First-principles data

We ran HSE06 (partly with r2SCAN force constants) + T-matrix and Boltzmann transport on the Cu_{Si} defect in 4H-SiC (4H structure, hexagonal Si lattice site, charge-neutral, spin moment 3 μB, orientation-averaged) (remark: the same calculation in r2SCAN missed its lab check; leaves out scattering by the defect's spin or reorientation; from a small supercell, whose images affect the defect strongly) and found that its threshold defect concentration (lowering the lattice thermal conductivity at 300 K by 10%) is 2.4e+18 cm⁻³ and its threshold defect concentration (lowering the lattice thermal conductivity at 300 K by 50%) is 6.3e+19 cm⁻³.